First-principles data

Zn5Hg2CdTe8 (space group Pm) was studied in PBE0@PBE, where its calculated minimum direct band gap equals 2.173 eV.